DFT results

We ran DD-PBE0 on HSE06 geometries on the Hf-Si pair (HfAl–SiAl) in θ-alumina (defect charge +1, electron spin 1/2, sites Al (CN 4, ⟨Al–O⟩ = 1.77 Å) and Al (CN 6, ⟨Al–O⟩ = 1.93 Å), point symmetry close to Cs) (remark: this charge is never the stable one) and found that its total spin-up minus spin-down population of the Al atoms is 0.20 electrons, its total spin-up minus spin-down population of the Hf atoms is 0.44 electrons, its total spin-up minus spin-down population of the O atoms is 0.35 electrons and its total spin-up minus spin-down population of the Si atoms is 0.00 electrons.